| Formula | Case | Theory | Mean distance to the nearest neighbour [Å] | Height between the outermost atoms [Å] | Distance from a replaced site to the nearest atom of the rest of the film [Å] |
|---|---|---|---|---|---|
| MnBiSe2Br | slab cut parallel to the (001) plane, about 13 Å thick, with arsenic in place of the outermost bismuth | DFT (PBEsol) | 2.569 | 10.68 | 2.362 |